Task: estimate the r²SCAN result for a Si interstitial defect in Al₇BN₈ (Cm, monoclinic) (ordered alloy) (remark: this charge state isn't settled).
Answer: Bader charge of the Si atom (defect charge 0) 3.04 e